compound, space group, system, functional, result, lab value
molybdenum tetraphosphide, "C2/c, no. 15", -, HSE06, calculated band-gap energy 0.00 eV, -
potassium azide, "C2/m, no. 12", -, r2SCAN, optical permittivity ε_opt 2.42; wavenumber of the lowest optical phonon at the Γ point 119 cm^-1; frequency of the highest optical mode at the Γ point (LO–TO splitting included) 2231 cm^-1, KN3 (I4/mcm): electronic permittivity = 2.3
LiBeVO₄, "I2₁2₁2₁, no. 24", -, r²SCAN+U, average volume per atom 9.8 Å³/atom, -
CaAgBr3, P-3m1, -, HSE06, calculated band-gap energy 3.10 eV, -
NaZn₂InTe₄, "I4̄2m, no. 121", -, r2SCAN, E_f -0.61 eV per atom, -
K₃SrMgSbO₆, "C2, no. 5", -, r2SCAN, magnetic moment per atom 0.00 Bohr magnetons per atom, -
LiAuI₃Br, "Pc, no. 7", treated as non-magnetic, r²SCAN+rVV10, average volume per atom 31.6 Å³/atom, -
MgGeTeO₆, "P312, no. 149", -, PBE, density 5.23 g/cc; E_coh 4.51 eV per atom, -
VNi2, Fd-3m, -, r2SCAN, maximum magnetic moment on an individual atom 1.25 μ_B; volume magnetization μ0M 0.62 T; magnitude of the spin polarization at the Fermi level 19 %; energy gain of the FM state over the most stable alternative spin configuration 16 meV per magnetic atom, -
KBC₇, "R3̄m, no. 166", -, HSE06, calculated band-gap energy 0.70 eV, -
Cu2Sb-type manganese aluminum germanide, -, -, r2SCAN, G 72 GPa; Young modulus 177 GPa, -
KNaPtTe₂, "Pmmn, no. 59", -, HSE06, calculated band-gap energy 1.23 eV, -